First-principles data

| Formula | Space group | Method | Result | measured |
|---|---|---|---|---|
| CaRuP | P4/nmm | r2SCAN+rVV10 | density 5.23 g/cm³; energy above competing phases 63 meV/atom; cohesive energy 5.07 eV/atom; states at Fermi level 0.66 per eV per atom | - |
| YWN3 | R3c | r²SCAN | density 8.55 g/cm³; cohesive energy 6.47 eV/atom | - |
| Rb$_2$LiLuCl$_6$ | I4/m, No. 87 | r2SCAN+rVV10 | density 3.57 g/cm³; energy above competing phases -19 meV/atom; cohesive energy 4.02 eV/atom | - |
| FeGaO2Cl2 | P21 | r2SCAN+U | density 3.00 g/cm³; energy above competing phases 48 meV/atom | - |
| AcThB2C2 | P2/m | r²SCAN | density 8.30 g/cm³; energy above competing phases 63 meV/atom; cohesive energy 6.59 eV/atom; states at Fermi level 0.37 per eV per atom | - |
| ZnNiO$_3$ | R$\bar{3}$, No. 148 | r²SCAN | density 6.10 g/cm³; energy above competing phases 23 meV/atom; cohesive energy 4.13 eV/atom | - |
| Er$_2$Se$_2$S | Immm, No. 71 | r2SCAN+rVV10 | density 6.58 g/cm³; energy above competing phases 28 meV/atom | - |
| AcPd$_2$Al$_3$ | Cmcm, No. 63 | r²SCAN | density 7.33 g/cm³; energy above competing phases 5 meV/atom; cohesive energy 4.56 eV/atom; states at Fermi level 0.41 per eV per atom | - |
| Ir$_3$Zn | P6$_3$/mmc, No. 194 | r²SCAN | density 18.92 g/cm³; cohesive energy 5.64 eV/atom; states at Fermi level 1.354 per eV per atom | - |
| ThOS | P4/nmm, No. 129 | r2SCAN+D4 | density 8.75 g/cm³ | density 8.78 g/cm³ (PbFCl type, X-ray density) |
| Cs$_2$Cu$_9$Se$_6$ | P2/m, No. 10 | r²SCAN | density 5.90 g/cm³; energy above competing phases 1 meV/atom; cohesive energy 3.49 eV/atom; states at Fermi level 0.30 per eV per atom | - |
| CsHf$_3$Pd$_5$ | Amm2, No. 38 | r2SCAN+rVV10 | density 8.94 g/cm³; energy above competing phases 172 meV/atom; cohesive energy 5.32 eV/atom; states at Fermi level 0.74 per eV per atom | - |
| Cu$_3$CdZnIn | R3m, No. 160 | r²SCAN | density 9.02 g/cm³; energy above competing phases -1 meV/atom; cohesive energy 2.83 eV/atom; states at Fermi level 0.21 per eV per atom | - |
| Na$_2$Pt | P6/mmm, No. 191 | GGA-PBE | density 6.89 g/cm³; energy above competing phases 51 meV/atom; cohesive energy 2.70 eV/atom; states at Fermi level 0.26 per eV per atom | - |
| NdMg$_2$Ru | Cmcm, No. 63 | r²SCAN | density 5.49 g/cm³; energy above competing phases 42 meV/atom; states at Fermi level 0.61 per eV per atom | - |
| VNi$_2$Pd$_4$Pt$_3$ | P4/mmm, No. 123 | r²SCAN | density 13.92 g/cm³; energy above competing phases 26 meV/atom; cohesive energy 4.95 eV/atom; states at Fermi level 0.98 per eV per atom | - |
| Mg$_2$Ni$_4$Cu$_2$B | I4/mmm, No. 139 | r²SCAN | density 6.73 g/cm³; cohesive energy 4.18 eV/atom; states at Fermi level 0.358 per eV per atom | - |
| MgSnI$_4$ | P2/c, No. 13 | r2SCAN+rVV10 | density 4.76 g/cm³; energy above competing phases 11 meV/atom; cohesive energy 2.71 eV/atom | - |
| ThAl$_4$ | I4/mmm, No. 139 | r²SCAN | density 5.57 g/cm³; energy above competing phases 59 meV/atom; cohesive energy 4.35 eV/atom; states at Fermi level 0.52 per eV per atom | - |
| VFeP$_2$ | P6$_3$/mmc, No. 194 | r²SCAN | density 5.45 g/cm³; energy above competing phases 107 meV/atom; cohesive energy 4.60 eV/atom; states at Fermi level 0.55 per eV per atom | - |
| KYS$_2$ | R$\bar{3}$m, No. 166 | r2SCAN+rVV10 | density 3.13 g/cm³; energy above competing phases -213 meV/atom; cohesive energy 5.06 eV/atom | - |
| Li$_2$PtPb | F$\bar{4}$3m, No. 216 | r2SCAN+rVV10 | density 10.41 g/cm³; energy above competing phases -41 meV/atom; cohesive energy 3.61 eV/atom; states at Fermi level 0.32 per eV per atom | - |
| Ca$_2$P$_2$Se$_6$ | P2$_1$/c, No. 14 | r2SCAN+rVV10 | density 4.14 g/cm³; energy above competing phases -94 meV/atom; cohesive energy 3.84 eV/atom | - |
| SnNbS2 | P-3m1 | r²SCAN | density 5.35 g/cm³; energy above competing phases 81 meV/atom; cohesive energy 4.80 eV/atom; states at Fermi level 0.43 per eV per atom | SnNbS2 (P63/mmc): density 5.51 g/cm³ (X-ray density, X-ray powder diffraction) |
| Nb2Sn5 | F222 | r2SCAN+rVV10 | density 8.02 g/cm³; energy above competing phases 43 meV/atom; cohesive energy 4.50 eV/atom; states at Fermi level 0.50 per eV per atom | - |
| NaSrSb | P4/nmm | r²SCAN | density 3.98 g/cm³; energy above competing phases 25 meV/atom; cohesive energy 2.81 eV/atom | - |
| InGaO$_2$Cl$_2$ | P2/c, No. 13 | r2SCAN+rVV10 | density 4.53 g/cm³; energy above competing phases 66 meV/atom; cohesive energy 4.08 eV/atom | - |
| Ca4P6N12S | I-43m | r²SCAN | density 2.79 g/cm³; cohesive energy 5.04 eV/atom | - |
| Tl$_3$VS$_4$ | I$\bar{4}$3m, No. 217 | r2SCAN+rVV10 | density 6.23 g/cm³; energy above competing phases -82 meV/atom; cohesive energy 3.76 eV/atom | density 6.24 g/cm³ (cubic) |
| 3R-TaSe$_2$ | - | rev-vdW-DF2 | density 8.53 g/cm³; states at Fermi level 0.89 per eV per atom | density 8.6 g/cm³ (3R) |
| Rh2AlH2 | I4/mmm | GGA-PBE | density 8.18 g/cm³; energy above competing phases 16 meV/atom; cohesive energy 4.30 eV/atom; states at Fermi level 0.32 per eV per atom | - |
| YHgP$_3$O$_9$ | P$\bar{6}$c2, No. 188 | r²SCAN | density 3.67 g/cm³; energy above competing phases 43 meV/atom; cohesive energy 5.37 eV/atom | - |